Computed values

With DFT-r2SCAN, we obtain for an O atom (bonded to 2 Ga and 1 Zn; 3.61 Å from the defect) at an O vacancy (charge 0; the missing O was bonded to 2 In and 1 Ga; nearest metals In at 1.7 Å, In at 2.1 Å, Ga at 2.4 Å, Ga at 3.1 Å and Ga at 3.4 Å) in amorphous InGaZnO4 (cooled at 270 K/ps) (remark: such values missed their lab check; a learned potential made the glass; the structure isn't a minimum in HSE06) a quadrupole coupling C_Q of ¹⁷O of 5.20 MHz and a field-gradient asymmetry η of 0.84.